Calculated properties

NbAu (#123) ((001)-plane biaxial strain: -1%) was studied in r2SCAN (remark: doubtful), where its energy relative to the unstrained cell equals 1.806 meV/atom. SnP (#164) was studied in r2SCAN+D3(BJ), where its elastic constant C44 equals 25.72 GPa and its Poisson's ratio (Hill average) equals 0.208. Cr3Si-type V₃Pt (1.5 GPa) was studied in r2SCAN, where its lattice constant a equals 4.778 Å, its density equals 10.59 g/cm³, its mean distance to the nearest neighbour equals 2.459 Å, its shortest distance from Pt to its first shell of neighbours equals 2.671 Å, its longest distance from Pt to its first shell of neighbours equals 2.671 Å and its change in volume equals -0.630 %. In the lab, V3Pt (A15, Pm-3n) at ambient pressure shows a = 4.814 Å. TiNi₂Ga (#123) (in the unit cell of TiNi₂Al) was studied in PBEsol (remark: without LO-TO splitting), where its top optical phonon equals 282 cm-1.